Calculated properties

Crystal; System; Functional; Remark; Result
pristine RuAl (110) facet; "surface Al atom (bonded to 6 Ru and 3 Al, and to N and C of the adsorbate; 0.3 Å below the adsorbate-free surface's top heavy atom) beside intact adsorbed pyridine, adsorbed at an areal density of 1.00/nm²"; r2SCAN ΔSCF on r2SCAN+rVV10 geometries; its lab check passed, but had no case like this; "aluminum 2p3/2 core-electron binding energy shift (ΔCEBE) from the same level in the substrate 0.55 eV; Al 2p3/2 BE shift from the substrate line (initial-state part only) 0.61 eV; final-state contribution to the Al 2p3/2 core-level shift relative to the substrate peak -0.06 eV"
amorphous Al2O3 with 7.2 OH groups/nm²; Al atom (bonded to 3 N, and to O of the surface) of intact adsorbed Al(NMe2)3, adsorbed at an areal density of 0.90/nm²; PBEsol ΔSCF on r2SCAN+rVV10 geometries; "its lab check passed, but had no case like this; one small patch, and a learned potential made the glass; the surface is metastable, as it has a lower form; at best metastable, as a reacted form is lower; a bond of the surface opens"; aluminum 2p3/2 core-electron binding energy shift (ΔCEBE) from the same level in the substrate -0.28 eV
pristine AlN (10-10) facet; "surface Al atom (bonded to 3 N, and to Cl of the adsorbate; level with the adsorbate-free surface's top heavy atom; Al-N 1.84 to 1.94 Å, Al-adsorbate Cl 2.24 Å; one of 2 alike) beside intact adsorbed TiCl4, adsorbed at an areal density of 1.08/nm²"; HSE06 ΔSCF on r2SCAN+rVV10 geometries; "its lab check passed, but had no case like this; partly dissociated, with a bond stretched by over 18%"; aluminum 2p3/2 core-electron binding energy shift (ΔCEBE) from the same level in the substrate 1.28 eV
pristine NiAl (110) facet; Al atom (bonded to 2 C, and to 2 Ni of the surface) of intact adsorbed AlHMe2, adsorbed at an areal density of 1.08/nm²; PBEsol ΔSCF on r2SCAN+rVV10 geometries; "its lab check passed, but had no case like this; partly dissociated, with a bond stretched by over 18%"; aluminum 2p3/2 core-electron binding energy shift (ΔCEBE) from the same level in the substrate -0.17 eV
SiO2 (amorphous, dried, strained and exposed Si, free OH: 1.4/nm²); "Al atom (in C4H10Al; bonded to 2 C, and to O of the surface) of reacted AlEt3 (split into C4H10Al (on O) and C2H5 (on Si)), adsorbed at an areal density of 0.69/nm²"; HSE06 ΔSCF on r2SCAN+rVV10 geometries; "not checked against measurements; one small patch, and a learned potential made the glass; the surface is metastable, as it has a lower form; other products may be lower"; Al 2p3/2 core-electron binding energy shift (ΔCEBE) from Al attached to 3 C in gaseous Al(C2H5)3 0.50 eV
clean Si(100)-p(2×2) with buckled dimers; "Al atom (in AlCl2; bonded to 2 Cl, and to Si of the surface) of reacted AlMeCl2 (split into AlCl2 (on Si) and CH3 (on Si)), adsorbed at an areal density of 0.85/nm²"; HSE06 ΔSCF on r2SCAN+rVV10 geometries; "not checked against measurements; other products may be lower"; core-level Al 2p3/2 binding-energy shift (relative to Al bonded to C and 2 Cl in gaseous AlMeCl2) -1.75 eV